Computed values

In2Ga2AlN5 (Imm2) was studied in PET-OMAD-S (machine-learned potential), where its atomic volume equals 12.7 Å³ per atom.